Simulation summary

PBEsol run on Mg4Y3Cu2, thin film exposing the (001) face, ≈8-Å-thick layer with the outermost Y substituted by Lu, indices in the ordered crystal's lattice basis (remark: doubtful) finished: density of states within about 0.2 eV of the Fermi level = 0.745 states/eV per atom
HSE06 run on ZrTiCu (P4/nmm, tetragonal), (1 0 0) surface, film thickness 6.1 Å finished: density of states within about 0.2 eV of the Fermi level = 0.795 states/eV per atom